DFT results

PBEsol run on CuLiS [Cmcm] finished: m_h* (harmonic average over directions) = 0.305 m_0
optB88-vdW run on HI2Sc [R3m], under +1.5% shear between [1-100] and [0001] finished: m_h* (harmonic average over directions) = 0.940 m_0
HSE06 run on ScTlSe2O8 [P-3m1] (remark: doubtful) finished: m_h* (harmonic average over directions) = 6.287 m_0
LAK run on RaBi2O6 [P-31m], on the lattice of RaSb2O6 finished: m_h* (harmonic average over directions) = 2.065 m_0
LDA run on carbon disulfide (CS2) [Pbcn], under an applied pressure of 6 GPa finished: m_h* (harmonic average over directions) = 0.613 m_0
PBEsol run on lutetium pyrosilicate (Lu2Si2O7) [C2/m], under +2.25% shear between [001] and [010] finished: m_h* (harmonic average over directions) = 2.699 m_0, strain energy per atom = 1.452 meV atom⁻¹, shearing stress (τ) = 1.654 GPa
r2SCAN run on rhombohedral AlBiO3 [R3c], (10-10) biaxial strain, ε = +1% (remark: doubtful) finished: m_h* (harmonic average over directions) = 2.121 m_0
rev-vdW-DF2 run on tin monoxide (SnO) [Cmce] finished: m_h* (harmonic average over directions) = 0.883 m_0